Simulation summary

Au6AgSn5 (Pm), Mg substituting for Ag, 1 in 4
functional: PET-OMAD-S (machine-learned potential)
substitution energy: -1.33 eV

palladium selenide Pd3Se2 (R3), selenium-site sulfur, site fraction 1/14
functional: DFT (PBEsol)
substitution energy: 0.06 eV

YPd4Au3 intermetallic (Pmma), palladium-site silver (site 1 of 2), site fraction 1/16
functional: hybrid DFT (HSE06)
remark: doubtful: it includes the strain energy of another functional's geometry
substitution energy: 0.63 eV

scandium indium aluminum nitride ScInAlN3 (P2/m), aluminum-site silicon, site fraction 1/4
functional: optB88-vdW
remark: doubtful: it includes the strain energy of another functional's geometry
substitution energy: 1.95 eV

stannite Cu2CdSnS4 (I-42m), Te substituting for Sn, 1 in 4
functional: hybrid DFT (HSE06)
remark: doubtful: it includes the strain energy of another functional's geometry
substitution energy: 2.90 eV

TaTi3C4 (Pm-3m), Ge substituting for C (next to 2 Ta and 4 Ti), 1 in 16
functional: DFT (r2SCAN)
remark: doubtful
substitution energy: 4.27 eV

tantalum sulfide Ta2S, sulfur-site chlorine in a sheet, site fraction 1/8
functional: DFT (r2SCAN)
substitution energy: 0.71 eV

Ge2SbTe4 (P-1), tellurium-site iodine (5-fold site), site fraction 1/20
functional: hybrid DFT (HSE06)
substitution energy: -0.59 eV

HfSi2 (C2/c), Ni substituting for Hf, 1 in 10
functional: hybrid DFT (HSE06)
substitution energy: 2.51 eV

silver copper titanium sulfide AgCu2TiS4 (I-42m), sulfur-site selenium, site fraction 1/16
functional: optPBE-vdW
remark: doubtful: it includes the strain energy of another functional's geometry
substitution energy: 0.45 eV

ordered In0.25Ga0.75Se0.75S0.25 (R3m), gallium-site aluminum (next to 1 Ga and 3 S), site fraction 1/12
functional: r2SCAN+D3(BJ)-ATM+SOC
remark: doubtful: it includes the strain energy of another functional's geometry
substitution energy: -0.54 eV

15R-zinc sulfide, sulfur-site arsenic (site 1 of 5), site fraction 1/15
functional: r2SCAN+D3(BJ)
substitution energy: 2.92 eV

dihafnium silicide (Hf2Si) (I4/mcm), hafnium-site tungsten, site fraction 1/16
functional: r2SCAN+D3(BJ)+SOC
remark: doubtful: it includes the strain energy of another functional's geometry
substitution energy: 0.99 eV

CaCu2Al2 (I4/mmm), Ga substituting for Al, 1 in 10
functional: DFT (r2SCAN)
substitution energy: -0.04 eV

A15 AuV3, vanadium-site germanium, site fraction 1/24
functional: PET-OMAD-S (machine-learned potential)
substitution energy: -0.05 eV

Ca3Ni2Sn4 intermetallic (C2/m), tin-site aluminum (9-fold site), site fraction 1/16
functional: DFT (r2SCAN)
substitution energy: 0.30 eV

hafnium palladium arsenide Hf6PdAs2 (P31m), hafnium-site tantalum (4-fold site), site fraction 1/18
functional: rev-vdW-DF2
remark: doubtful: it includes the strain energy of another functional's geometry
substitution energy: 0.59 eV

cesium magnesium zinc arsenide CsMg2Zn2As3 (P-4m2), cesium-site strontium, site fraction 1/4
functional: MACE-MPA-0 (machine-learned potential)
substitution energy: -0.21 eV

ordered Hf0.5Ti0.5As0.5P0.5 (P63mc), phosphorus-site tellurium, site fraction 1/8
functional: AM05
remark: doubtful: it includes the strain energy of another functional's geometry
substitution energy: 2.33 eV

AgGa2S5Sb, antimony-site ruthenium in a sheet, site fraction 1/4
functional: PET-OMat-S (machine-learned potential)
substitution energy: -0.48 eV

Mg6PtGa2 (P31m), Pb substituting for Mg (13-fold site), 1 in 36
functional: DFT (PBEsol)
remark: doubtful
substitution energy: 0.39 eV

TiW2 intermetallic (Fd-3m), titanium-site hafnium, site fraction 1/8
functional: MACE-MPA-0 (machine-learned potential)
substitution energy: -0.74 eV

mercury selenide (HgSe) (P42/mnm), mercury-site indium, site fraction 1/16
functional: SCAN+rVV10
remark: doubtful: it includes the strain energy of another functional's geometry
substitution energy: -0.51 eV

CaMg5Ga2 intermetallic (Immm), gallium-site silicon, site fraction 1/6
functional: MS-B86bl
remark: doubtful: it includes the strain energy of another functional's geometry
substitution energy: 0.14 eV

zirconium platinum selenide Zr2Pt3Se10 (P-3m1), selenium-site chlorine (site 4 of 5), site fraction 1/30
functional: r2SCAN+D3(BJ)
substitution energy: -0.67 eV

Cd3STe2 (P1), tellurium-site antimony (site 2 of 4), site fraction 1/8
functional: DFT (r2SCAN)
substitution energy: 1.68 eV

Ba2CuGa7 intermetallic (C222), gallium-site tin (site 1 of 5), site fraction 1/21
functional: OFR2
remark: doubtful: it includes the strain energy of another functional's geometry
substitution energy: 0.15 eV

Au3Ag7Zn (P3), Li substituting for Au, 1 in 9
functional: DFT (r2SCAN)
substitution energy: -0.51 eV

dihafnium sulfide (Hf2S) (P63/mmc), hafnium-site molybdenum, site fraction 1/16
functional: rMS-RPBEl
remark: doubtful: it includes the strain energy of another functional's geometry
substitution energy: 2.00 eV

thorium tin iodide ThSnI6 (P-31c), thorium-site yttrium, site fraction 1/4
functional: DFT (PBEsol)
substitution energy: 0.70 eV

Zr4NiSn (P4/mcc), Sb substituting for Sn, 1 in 4
functional: hybrid DFT (HSE06)
substitution energy: -0.70 eV

germanium disulfide (GeS2) (Fdd2), germanium-site cobalt (site 1 of 2), site fraction 1/12
functional: DFT (PBEsol)
remark: doubtful
substitution energy: 1.76 eV